Q: What does DFT (r2SCAN) give for NaAuHfF₆ (P6̄)?
A: The formation enthalpy is -3.0 eV per atom.